First-principles data

| compound | space group | method | result |
|---|---|---|---|
| RhGe₁₃Si₁₇P | Pm, No. 6 | r2SCAN meta-GGA | plasma frequency 1.51 eV; root-mean-square Fermi velocity 6.37 ×10⁵ m/s; ρ·λ 147 ×10⁻¹⁶ Ω m²; lowest plasma frequency ωp 0.02 eV; ħω_p (max) 2.30 eV; electrical resistivity times electron mean free path (ρ·λ) for transport along the best axis 66.6 ×10⁻¹⁶ Ω m² |
| ZrPd₅Al | P4/mmm, No. 123 | r2SCAN meta-GGA | plasma frequency 4.06 eV; root-mean-square Fermi velocity 7.88 ×10⁵ m/s; ρ·λ 24.0 ×10⁻¹⁶ Ω m²; lowest plasma frequency ωp 3.31 eV; ħω_p (max) 4.39 eV; electrical resistivity times electron mean free path (ρ·λ) for transport along the best axis 20.7 ×10⁻¹⁶ Ω m² |
| La₃ZnAl | Cmcm, No. 63 | r2SCAN meta-GGA | plasma frequency 2.97 eV; root-mean-square Fermi velocity 3.86 ×10⁵ m/s; ρ·λ 23.1 ×10⁻¹⁶ Ω m²; lowest plasma frequency ωp 1.90 eV; ħω_p (max) 3.55 eV; electrical resistivity times electron mean free path (ρ·λ) for transport along the best axis 16.9 ×10⁻¹⁶ Ω m² |
| La₈CoRhPt₂ | P2/m, No. 10 | r2SCAN meta-GGA | plasma frequency 2.38 eV; root-mean-square Fermi velocity 3.17 ×10⁵ m/s; ρ·λ 29.6 ×10⁻¹⁶ Ω m²; lowest plasma frequency ωp 2.02 eV; ħω_p (max) 2.95 eV; electrical resistivity times electron mean free path (ρ·λ) for transport along the best axis 19.9 ×10⁻¹⁶ Ω m² |
| Ca₃NbPd₁₂ | P4/mmm, No. 123 | r2SCAN meta-GGA | plasma frequency 3.06 eV; root-mean-square Fermi velocity 3.50 ×10⁵ m/s; ρ·λ 21.7 ×10⁻¹⁶ Ω m²; lowest plasma frequency ωp 3.05 eV; ħω_p (max) 3.10 eV; electrical resistivity times electron mean free path (ρ·λ) for transport along the best axis 20.8 ×10⁻¹⁶ Ω m² |
| Sr₂Cu₆As₃ | P-62m, No. 189 | r2SCAN meta-GGA | plasma frequency 2.54 eV; root-mean-square Fermi velocity 4.41 ×10⁵ m/s; ρ·λ 40.4 ×10⁻¹⁶ Ω m²; lowest plasma frequency ωp 1.01 eV; ħω_p (max) 4.16 eV; electrical resistivity times electron mean free path (ρ·λ) for transport along the best axis 15.4 ×10⁻¹⁶ Ω m² |
| SrAu₂GaSn | I-4m2, No. 119 | r2SCAN meta-GGA | plasma frequency 5.86 eV; root-mean-square Fermi velocity 8.84 ×10⁵ m/s; ρ·λ 13.1 ×10⁻¹⁶ Ω m²; lowest plasma frequency ωp 4.72 eV; ħω_p (max) 6.35 eV; electrical resistivity times electron mean free path (ρ·λ) for transport along the best axis 10.9 ×10⁻¹⁶ Ω m² |
| Ca₂YAg₃ | P4/mmm, No. 123 | r2SCAN meta-GGA | plasma frequency 4.88 eV; root-mean-square Fermi velocity 5.57 ×10⁵ m/s; ρ·λ 12.5 ×10⁻¹⁶ Ω m²; lowest plasma frequency ωp 3.98 eV; ħω_p (max) 5.28 eV; electrical resistivity times electron mean free path (ρ·λ) for transport along the best axis 11.4 ×10⁻¹⁶ Ω m² |
| Zr6Rh5Au | Immm | r2SCAN meta-GGA | plasma frequency 4.66 eV; root-mean-square Fermi velocity 4.16 ×10⁵ m/s; ρ·λ 10.1 ×10⁻¹⁶ Ω m²; lowest plasma frequency ωp 4.12 eV; ħω_p (max) 5.54 eV; electrical resistivity times electron mean free path (ρ·λ) for transport along the best axis 7.17 ×10⁻¹⁶ Ω m² |
| Ta₅Nb₄V | P4/mmm, No. 123 | r2SCAN meta-GGA | plasma frequency 5.69 eV; root-mean-square Fermi velocity 4.23 ×10⁵ m/s; ρ·λ 6.91 ×10⁻¹⁶ Ω m²; lowest plasma frequency ωp 3.82 eV; ħω_p (max) 6.42 eV; electrical resistivity times electron mean free path (ρ·λ) for transport along the best axis 5.44 ×10⁻¹⁶ Ω m² |
| BaMgCu₂ | R-3m, No. 166 | r2SCAN meta-GGA | plasma frequency 4.86 eV; root-mean-square Fermi velocity 6.18 ×10⁵ m/s; ρ·λ 14.2 ×10⁻¹⁶ Ω m²; lowest plasma frequency ωp 3.55 eV; ħω_p (max) 5.39 eV; electrical resistivity times electron mean free path (ρ·λ) for transport along the best axis 12.2 ×10⁻¹⁶ Ω m² |
| ZrNi₈Au₃ | R3m, No. 160 | r2SCAN meta-GGA | plasma frequency 3.03 eV; root-mean-square Fermi velocity 2.55 ×10⁵ m/s; ρ·λ 15.6 ×10⁻¹⁶ Ω m²; lowest plasma frequency ωp 2.02 eV; ħω_p (max) 3.42 eV; electrical resistivity times electron mean free path (ρ·λ) for transport along the best axis 12.6 ×10⁻¹⁶ Ω m² |
| LaAlBi₂ | P6/mmm, No. 191 | r2SCAN+rVV10 | plasma frequency 2.94 eV; root-mean-square Fermi velocity 6.20 ×10⁵ m/s; ρ·λ 39.2 ×10⁻¹⁶ Ω m²; lowest plasma frequency ωp 1.95 eV; ħω_p (max) 4.29 eV; electrical resistivity times electron mean free path (ρ·λ) for transport along the best axis 20.1 ×10⁻¹⁶ Ω m² |
| CuMnSeS | R3m, No. 160 | r2SCAN meta-GGA | plasma frequency 2.73 eV; root-mean-square Fermi velocity 3.51 ×10⁵ m/s; ρ·λ 24.8 ×10⁻¹⁶ Ω m²; lowest plasma frequency ωp 2.25 eV; ħω_p (max) 2.94 eV; electrical resistivity times electron mean free path (ρ·λ) for transport along the best axis 21.6 ×10⁻¹⁶ Ω m² |
| Sc₂WB₆ | P6/mmm, No. 191 | r2SCAN meta-GGA | plasma frequency 3.74 eV; root-mean-square Fermi velocity 6.89 ×10⁵ m/s; ρ·λ 24.8 ×10⁻¹⁶ Ω m²; lowest plasma frequency ωp 3.59 eV; ħω_p (max) 3.81 eV; electrical resistivity times electron mean free path (ρ·λ) for transport along the best axis 24.2 ×10⁻¹⁶ Ω m² |
| SrSn | Cmcm, No. 63 | r2SCAN meta-GGA | plasma frequency 1.98 eV; root-mean-square Fermi velocity 3.63 ×10⁵ m/s; ρ·λ 49.8 ×10⁻¹⁶ Ω m²; lowest plasma frequency ωp 1.55 eV; ħω_p (max) 2.45 eV; electrical resistivity times electron mean free path (ρ·λ) for transport along the best axis 37.1 ×10⁻¹⁶ Ω m² |
| Ag14AuTe | Amm2 | r2SCAN meta-GGA | plasma frequency 4.68 eV; root-mean-square Fermi velocity 7.50 ×10⁵ m/s; ρ·λ 18.5 ×10⁻¹⁶ Ω m²; lowest plasma frequency ωp 4.18 eV; ħω_p (max) 5.05 eV; electrical resistivity times electron mean free path (ρ·λ) for transport along the best axis 16.9 ×10⁻¹⁶ Ω m² |
| Mn5GeSi2 | Amm2 | r2SCAN meta-GGA | plasma frequency 3.08 eV; root-mean-square Fermi velocity 3.85 ×10⁵ m/s; ρ·λ 22.6 ×10⁻¹⁶ Ω m²; lowest plasma frequency ωp 2.74 eV; ħω_p (max) 3.65 eV; electrical resistivity times electron mean free path (ρ·λ) for transport along the best axis 15.9 ×10⁻¹⁶ Ω m² |
| Ag₂CrH₂F₈ | C2/m, No. 12 | r2SCAN+U | plasma frequency 0.88 eV; root-mean-square Fermi velocity 1.22 ×10⁵ m/s; ρ·λ 79.0 ×10⁻¹⁶ Ω m²; lowest plasma frequency ωp 0.68 eV; ħω_p (max) 1.08 eV; electrical resistivity times electron mean free path (ρ·λ) for transport along the best axis 56.0 ×10⁻¹⁶ Ω m² |
| Fe₂Pd₉Cu | P4/mmm, No. 123 | r2SCAN meta-GGA | plasma frequency 5.28 eV; root-mean-square Fermi velocity 4.52 ×10⁵ m/s; ρ·λ 10.5 ×10⁻¹⁶ Ω m²; lowest plasma frequency ωp 5.05 eV; ħω_p (max) 5.39 eV; electrical resistivity times electron mean free path (ρ·λ) for transport along the best axis 9.71 ×10⁻¹⁶ Ω m² |
| Pd₃S | I-4, No. 82 | r2SCAN meta-GGA | plasma frequency 1.65 eV; root-mean-square Fermi velocity 2.37 ×10⁵ m/s; ρ·λ 45.6 ×10⁻¹⁶ Ω m²; lowest plasma frequency ωp 1.58 eV; ħω_p (max) 1.79 eV; electrical resistivity times electron mean free path (ρ·λ) for transport along the best axis 38.3 ×10⁻¹⁶ Ω m² |
| CrFePd₁₄ | P4/mmm, No. 123 | r2SCAN meta-GGA | plasma frequency 4.60 eV; root-mean-square Fermi velocity 3.27 ×10⁵ m/s; ρ·λ 9.47 ×10⁻¹⁶ Ω m²; lowest plasma frequency ωp 4.24 eV; ħω_p (max) 4.77 eV; electrical resistivity times electron mean free path (ρ·λ) for transport along the best axis 8.92 ×10⁻¹⁶ Ω m² |
| Sc₄GePTe₂ | P2/m, No. 10 | r2SCAN meta-GGA | plasma frequency 3.22 eV; root-mean-square Fermi velocity 5.16 ×10⁵ m/s; ρ·λ 25.7 ×10⁻¹⁶ Ω m²; lowest plasma frequency ωp 2.49 eV; ħω_p (max) 3.64 eV; electrical resistivity times electron mean free path (ρ·λ) for transport along the best axis 20.8 ×10⁻¹⁶ Ω m² |
| AgPt₂O₆ | P-31m, No. 162 | r2SCAN meta-GGA | plasma frequency 1.41 eV; root-mean-square Fermi velocity 1.30 ×10⁵ m/s; ρ·λ 35.5 ×10⁻¹⁶ Ω m²; lowest plasma frequency ωp 1.39 eV; ħω_p (max) 1.45 eV; electrical resistivity times electron mean free path (ρ·λ) for transport along the best axis 34.5 ×10⁻¹⁶ Ω m² |
| DyGa₃ | Pm-3m, No. 221 | r2SCAN meta-GGA | plasma frequency 7.14 eV; root-mean-square Fermi velocity 9.28 ×10⁵ m/s; ρ·λ 9.68 ×10⁻¹⁶ Ω m² |
| Sc₂PtSi | Amm2, No. 38 | r2SCAN meta-GGA | plasma frequency 3.61 eV; root-mean-square Fermi velocity 4.51 ×10⁵ m/s; ρ·λ 18.2 ×10⁻¹⁶ Ω m²; lowest plasma frequency ωp 1.53 eV; ħω_p (max) 5.60 eV; electrical resistivity times electron mean free path (ρ·λ) for transport along the best axis 8.08 ×10⁻¹⁶ Ω m² |
| MgZr6N | P-1 | r2SCAN meta-GGA | plasma frequency 2.20 eV; root-mean-square Fermi velocity 2.23 ×10⁵ m/s; ρ·λ 25.0 ×10⁻¹⁶ Ω m²; lowest plasma frequency ωp 1.76 eV; ħω_p (max) 2.53 eV; electrical resistivity times electron mean free path (ρ·λ) for transport along the best axis 20.3 ×10⁻¹⁶ Ω m² |
| Zr5TaFe4 | P4/mmm | r2SCAN meta-GGA | plasma frequency 3.32 eV; root-mean-square Fermi velocity 3.24 ×10⁵ m/s; ρ·λ 16.5 ×10⁻¹⁶ Ω m²; lowest plasma frequency ωp 1.57 eV; ħω_p (max) 3.91 eV; electrical resistivity times electron mean free path (ρ·λ) for transport along the best axis 12.1 ×10⁻¹⁶ Ω m² |
| VMoPd₃ | C2/m, No. 12 | r2SCAN meta-GGA | plasma frequency 2.60 eV; root-mean-square Fermi velocity 2.17 ×10⁵ m/s; ρ·λ 17.6 ×10⁻¹⁶ Ω m²; lowest plasma frequency ωp 2.18 eV; ħω_p (max) 3.27 eV; electrical resistivity times electron mean free path (ρ·λ) for transport along the best axis 12.1 ×10⁻¹⁶ Ω m² |
| Pd3CuAg2 | P-3m1 | r2SCAN meta-GGA | plasma frequency 6.22 eV; root-mean-square Fermi velocity 6.82 ×10⁵ m/s; ρ·λ 9.67 ×10⁻¹⁶ Ω m²; lowest plasma frequency ωp 5.44 eV; ħω_p (max) 6.58 eV; electrical resistivity times electron mean free path (ρ·λ) for transport along the best axis 8.09 ×10⁻¹⁶ Ω m² |
| YNi₄B₂ | P4₂/mnm, No. 136 | r2SCAN meta-GGA | plasma frequency 3.93 eV; root-mean-square Fermi velocity 3.78 ×10⁵ m/s; ρ·λ 12.8 ×10⁻¹⁶ Ω m²; lowest plasma frequency ωp 2.70 eV; ħω_p (max) 5.64 eV; electrical resistivity times electron mean free path (ρ·λ) for transport along the best axis 6.74 ×10⁻¹⁶ Ω m² |
| stannous sulfide (SnS) | P6₃mc, No. 186 | r2SCAN+rVV10 | plasma frequency 0.28 eV; root-mean-square Fermi velocity 2.13 ×10⁵ m/s; lowest plasma frequency ωp 0.22 eV; ħω_p (max) 0.37 eV; electrical resistivity times electron mean free path (ρ·λ) for transport along the best axis 869 ×10⁻¹⁶ Ω m² |